optPBE-vdW predicts that B at the Se position in a sheet of Pd2 S1 Se1 Te2 (1 in 4) (remark: doubtful) has a work function Φ of 6.2 eV.
HSE06 hybrid DFT gives the neutral Nb vacancy (next to 8 Nb) in tetragonal Nb3 Rh1 (P4/mmm) (32-atom cell, Nb-rich) (remark: doubtful: it includes the strain energy of another functional's geometry) a formation energy E_f of 2.6 eV.
optB88-vdW gives a neutral In vacancy (4-fold site) in Sr3In7Ga4 (P-1) (28-atom cell, from the pure elements) (remark: doubtful: it includes the strain energy of another functional's geometry) a formation energy E_f of 0.4 eV.
r2SCAN meta-GGA gives Co substituting for Ir in LaCuIrGe2 (I-4m2) (1 in 5) a substitution energy of 0.4 eV.
HISS+SOC predicts that the (010) surface of Zn3SeTe2 (Cc) (6.3 Å film) has a theoretical lowest direct bandgap of 2.804 eV.
DFT (PBEsol) predicts that rhombohedral C3 N1 Nb2 Ti2 (R-3m) (remark: without LO-TO splitting) has a highest-frequency Γ mode without LO–TO splitting of 685 cm^-1.
r²SCAN+D4 gives Ga substituting for Zn (site 2 of 3) in CdZnSSe (Pmm2) (1 in 6) a substitution energy of 1.6 eV.
r2SCAN meta-GGA predicts that orthorhombic Cs1 O5 Sb1 Sr2 (Immm) has a volume of 17 Å³/atom.
DFT-LDA predicts that monoclinic Bi2 S2 Sb2 Se1 Te3 (Cm) (remark: doubtful: it includes the strain energy of another functional's geometry) has a heat of formation of -0.2 eV atom⁻¹.
HSE06 hybrid DFT predicts that the (100) facet of orthorhombic Ag1 Cu1 La2 (Pmn21) (4.7 Å film) has a D(E) averaged from about 0.2 eV below to about 0.2 eV above E_F of 0.852 states/eV per atom.
DFT (PBEsol) gives orthorhombic Cu1 Pd2 Sc1 (Fmmm) a volume of 15 Å³/atom.
optB88-vdW gives the (010) facet of monoclinic Bi1 Rh1 Sr1 (P21/m) (11.3 Å film) a work function Φ of 3.2 eV.
DFT (PBEsol) gives Zn at the Co position in trigonal Co1 Si2 Zr6 (P31m) (1 in 6) a substitution energy of 0.4 eV.
HSE06 hybrid DFT gives CaCuSb (P63/mmc) a D(E) averaged from about 0.4 eV below to about 0.4 eV above E_F of 0.058 states/eV per atom.
HSE06 hybrid DFT predicts that a neutral O interstitial in LaRu (P63/mmc) (32-atom cell, from the pure elements) (remark: doubtful: it includes the strain energy of another functional's geometry) has a formation energy E_f of -3.5 eV.
HISS predicts that the (100) surface of IrF4 (Fdd2) (7.0 Å film) has an IP of 7.7 eV.